DFT results

Nb/Ir(100) (single adatom) was studied in r2SCAN+rVV10 (remark: this method missed its lab check on barriers), where its lowest hopping diffusion barrier equals 1.281 eV and its activation energy for adatom exchange with a surface atom equals 1.305 eV.